Formula & Case & Theory & Remark & C_Q(¹⁷O) [MHz] & Asymmetry parameter η of the electric field gradient tensor \\
\hline
amorphous InGaZnO4 of low density (5.53 g/cm³) & O atom (bonded to 1 In and 2 Ga; 3.82 Å from the defect) at an O vacancy holding one H (charge -1; as H on metal; the missing O was bonded to 1 Ga and 2 Zn; nearest metals Zn at 1.8 Å, Zn at 2.5 Å, Ga at 2.7 Å, Zn at 3.4 Å and Ga at 3.8 Å) & r²SCAN & such values missed their lab check; a learned potential made the glass; metals trap two of the electrons, and in HSE06 such forms are almost never as stable as charge +1 & 5.25 & 0.34 \\
amorphous InGaZnO_x (In/Ga/Zn molar ratio 3/1/2) & O atom (bonded to 3 Ga at 1.86 to 1.93 Å), quenched sample no. 3, free of defects & r²SCAN & such values missed their lab check; a learned potential made the glass & 6.15 & 0.23 \\